Simulation summary

In the lab, Na5P3O10 (α) shows a refractive index of 1.477 (at 589 nm, least principal value).
Task: estimate the r2SCAN shifted to the HSE06 gap result for sodium tripolyphosphate (Na5P3O10) (C2/c).
Answer: zero-frequency electronic refractive index 1.51, high-frequency dielectric constant 2.27, index of refraction at 589 nm 1.52, optical anisotropy Δn in the long-wavelength limit 0.015, birefringence value (Δn) at λ = 589 nm 0.015 and V_d 78

Q: What does r²SCAN give for NiHf4Si (I422)?
A: The formation enthalpy is -0.51 eV per atom.